## Al2INaS3 (Cm), fixed AgAl2S3I cell
TASK results
conduction-band effective mass: 0.56 m_0

## Br3LiPb (Pm-3m)
DFT-PBEsol results
conduction-band effective mass: 0.56 m_0

## Al4C4Si (P6_3mc), pressurized to 3 GPa
GLLB-SC results
conduction-band effective mass: 0.35 m_0

## CH3Cl3Sn (Pnma), pressurized to 1 GPa
r2SCAN+D3(BJ) results
conduction-band effective mass: 0.71 m_0

## As2CsHMoO9 (P2_1/c)
mBEEF results
remark: doubtful
conduction-band effective mass: 3.15 m_0

## Cs2PdCdBr6 (I4/mmm)
DFT (LDA) results
conduction-band effective mass: 0.85 m_0

## PdPbS2Te (C2/m)
vdW-DF-C09 results
remark: doubtful: the gap is so narrow that the bands may be inverted
conduction-band effective mass: 0.64 m_0

## As4O7S (P-1)
rev-vdW-DF2 results
conduction-band effective mass: 1.48 m_0

## CaO5Pb2 (P-1)
DFT-r2SCAN results
conduction-band effective mass: 0.32 m_0

## HgMg5S4Se2 (P3m1), -4.5% equibiaxial strain in (11-20)
DFT (LDA) results
conduction-band effective mass: 0.19 m_0

## O7SrTi2Zr (C2), fixed CaZrTi2O7 cell
DFT-PBEsol results
remark: doubtful
conduction-band effective mass: 2.48 m_0

## Na2CaSiSe4 (I-42m)
DFT-PBEsol results
conduction-band effective mass: 0.23 m_0